First-principles data

compound & system & theory & remark & ⁷⁵As NQCC [MHz] \\
\hline
zinc-blende GaAs & point defect F_As, charge +1, spin 1/2, about Cs symmetry, nucleus: As with 4 Ga at 2.45 Å, 6.19 Å from the atom with the most spin, mean of 2 alike & r2SCAN on HSE06 geometries & this charge is never the stable one; rough, as it's sensitive to the k-mesh & -3.66 \\